* gas-phase ion-pair formation e⁻ + SbH2(SiMe3) → SbH2⁻ + SiMe3⁺ + e⁻: PBE0-D3(BJ)//ωB97X-D3(BJ) (remark: not checked against measurements) thermochemical threshold energy at 0 K 7.52 eV
* dissociative electron attachment to gas-phase Si(OH)$_2$ producing Si(OH)⁻ and OH: CCSD(T)//ωB97X-D3(BJ) (remark: not checked against measurements) thermochemical threshold energy at 0 K 4.96 eV